NbOCl₃ (space group P4₂/mnm) / LDA / hole mass (harmonic mean over directions) 1.313 m_e
beta-Y2Si2O7 (space group C2/m) / PBE / calculated smallest direct gap 5.014 eV
PtSSe (space group C2/m) / PBE+D3(BJ) / lattice constant a 11.53 Å / lattice constant b 3.667 Å / lattice constant c 6.345 Å / density 9.011 g/cm³ / mean distance to the nearest neighbour 2.434 Å / β of the conventional cell 122.8 °
GeSi₃O₈ (space group C2/m) / PBE / electron effective mass 0.44 electron masses
CaMgV2P4 (space group P4/mmm) / WC (remark: doubtful: it includes the strain energy of another functional's geometry) / formation energy -0.37 eV per atom
Ni4In7Sb (space group R3m) / PBE / density of states within about 0.4 eV of the Fermi level 0.452 states/eV per atom
ScCuCr₂S₄ (space group P4/mmm) / PBE / lattice constant a 4.448 Å / lattice constant c 6.711 Å / density 4.262 g/cm³ / mean distance to the nearest neighbour 2.340 Å
GeSi₂N₄ (space group Pm), (001) biaxial strain, ε = +2.4% / PET-OMat-S (machine-learned potential) / energy relative to the unstrained cell 15.48 meV/atom / mean in-plane stress, positive in tension 8.938 GPa
MgZr₃ (space group Pm3̄m) / EAM (force field) / volume 22.5 Å³ per atom
HfTe₂ (space group Pa3̄) / MACE-MPA-0 (machine-learned potential) / volume 29.9 Å³ per atom
Cs2PbSnBr6 (space group P4/mmm), +3.6% uniaxial strain along [100] / CHGNet 0.3.0 (machine-learned potential) / volume 43.4 Å³ per atom
Ba₃ZrTi₂O₉ (space group P4/mmm), sheared by +3% between the [100] and [001] axes / PBEsol / electron effective mass 0.63 electron masses
Sb₈Se₆Te₅S, 2D form, isotropic in-plane strain of +3% / GLLB-SC / electron effective mass 0.32 electron masses
Ba₂MnMoSe₆ (space group I4/m) / PET-OMat-S (machine-learned potential) (remark: not the ground state) / bulk modulus 44 GPa
TiNbO₄ (space group Cmmm), (001) biaxial strain, ε = +1% / PBEsol / lattice constant a 6.687 Å / lattice constant b 6.826 Å / lattice constant c 2.926 Å / density 5.091 g/cm³ / mean distance to the nearest neighbour 1.989 Å / shortest distance from Nb to its first shell of neighbours 2.025 Å
KLaHfZrO₆ (space group I4̄) / PBE / volume 14.0 Å³ per atom